First-principles data

formula; space group; case; method; Bader charge on C for defect charge state q = -1 [e]
ordered In0.25Al0.75P; P-43m, #215; substitutional C on the P site, an ordered alloy; r2SCAN meta-GGA; -2.55